monoclinic PON (Cc)
functional: r2SCAN
net magnetization: 0.00 μ_B/atom

MnRh3Ti2Te3 (Imm2)
functional: r2SCAN
highest magnetic moment on any atom: 4.31 μB
magnetisation μ0M: 0.40 T
magnitude of the spin polarisation P at the Fermi energy: 87 %
energy gain of the FM state over the most stable alternative spin configuration: 13 meV per magnetic atom

trigonal NiPd2F6 (P312)
functional: r2SCAN+U
volume: 12.8 Å³ per atom

KTaBr6 (F-43m)
functional: r2SCAN+rVV10
volume: 34.6 Å³ per atom

orthorhombic Cs3La2Bi3 (Pmmn)
functional: r2SCAN+rVV10
mass density: 5.51 g/cc
E_hull (compound itself excluded from the hull): 164 meV atom⁻¹
cohesive energy: 3.06 eV atom⁻¹

hexagonal La2AgHg3 (P6/mmm)
functional: r2SCAN
mass density: 10.53 g/cc
cohesive energy: 2.55 eV atom⁻¹
Fermi-level density of states: 0.53 per eV per atom

cubic CrMnRuAl (F-43m)
functional: r2SCAN
highest magnetic moment on any atom: 3.49 μB
magnetisation μ0M: 0.01 T
magnitude of the spin polarisation P at the Fermi energy: 82 %
energy gain of the FM state over the most stable alternative spin configuration: -459 meV per magnetic atom

Pb2Th5O12 (C2/m)
functional: PBEsol, harmonic
lowest Γ-point optical phonon frequency (PBEsol, negative if imaginary): 48 1/cm
PBEsol maximum zone-center phonon frequency without the nonanalytic term: 590 1/cm
min ωph(q) over cell-doubling q (PBEsol, < 0 if imaginary): 21 1/cm
most negative phonon frequency (PBEsol, 0 if no imaginary modes): 0 1/cm
PBEsol highest phonon frequency ω_max: 591 1/cm
average phonon frequency (PBEsol): 281 1/cm

La2CoMnO6 (R-3)
functional: PBEsol+DMFT at 600 K, paramagnetic
maximum root-mean-square z component of the instantaneous local moment in DMFT: 3.16 μB
largest PM-state long-lived site magnetic moment along one axis calculated with DMFT: 3.0 μB
calculated energy gap of the paramagnetic state from dynamical mean-field theory: 2.5 eV

tetragonal Ti2Si (I4/mcm)
functional: PBE
formation enthalpy: -0.68 eV atom⁻¹

TiNiSi-type NbOsSi
functional: r2SCAN
volume: 14.9 Å³ per atom

orthorhombic LiTiCl3 (F222)
functional: r2SCAN+U+rVV10
calculated electronic band gap: 1.96 eV

monoclinic Cs2CdCl4 (C2/m)
functional: PBE
mass density: 3.07 g/cc
E_hull (compound itself excluded from the hull): -9 meV atom⁻¹
cohesive energy: 2.81 eV atom⁻¹

monoclinic Rb2Li4O3 (C2/m)
functional: r2SCAN+rVV10
formation enthalpy: -1.60 eV atom⁻¹

orthorhombic SnBrF (Pnma)
functional: vdW-DF-cx
calculated smallest direct band-gap energy Eg,dir: 2.75 eV

cubic Li2SrSn (Fm-3m)
functional: r2SCAN
mass density: 3.97 g/cc
E_hull (compound itself excluded from the hull): -30 meV atom⁻¹
cohesive energy: 2.60 eV atom⁻¹
Fermi-level density of states: 0.04 per eV per atom